DFT results

| Compound | Space group | Functional | Remark | Result |
|---|---|---|---|---|
| Ni | Fm-3m | RPBE on rescaled PBEsol geometries | not checked against measurements | ballistic conductance per cross-sectional area of the bulk crystal for [1-21] transport at 300 K 1.73 ×10¹⁵ S/m² |
| PdSi | Pnma | PBEsol on rescaled r2SCAN geometries | not checked against measurements | ballistic conductance per cross-sectional area of the bulk crystal for [100] transport at 300 K 0.604 ×10¹⁵ S/m² |
| W2N | I41/amd | r²SCAN | not checked against measurements | ballistic conductance per cross-sectional area of the bulk crystal for [110] transport at 300 K 0.869 ×10¹⁵ S/m² |
| PtAl2 | Fm-3m | PBEsol on rescaled r2SCAN geometries | not checked against measurements | ballistic conductance per cross-sectional area of the bulk crystal for [011] transport at 300 K 0.890 ×10¹⁵ S/m² |
| HfSi2 | Cmcm | PBEsol + non-self-consistent spin-orbit coupling on rescaled r2SCAN geometries | not checked against measurements | ballistic conductance per cross-sectional area of the bulk crystal for [001] transport at 300 K 0.416 ×10¹⁵ S/m² |
| Re | P63/mmc | RPBE on rescaled r2SCAN geometries | not checked against measurements | ballistic conductance per cross-sectional area of the bulk crystal for [0001] transport at 300 K 1.49 ×10¹⁵ S/m² |
| Nb3Al | Pm-3n | PBEsol on rescaled r2SCAN geometries | not checked against measurements | ballistic conductance per cross-sectional area of the bulk crystal for [100] transport at 300 K 0.967 ×10¹⁵ S/m² |